{"formula": "Hf2TiS3 (hafnium titanium sulfide)", "sg": "P-62c, hexagonal", "xc": "AM05", "remark": "doubtful: it includes the strain energy of another functional's geometry", "mixing energy relative to TiS and HfS in the P-6m2 structure [meV atom⁻¹]": 17.70}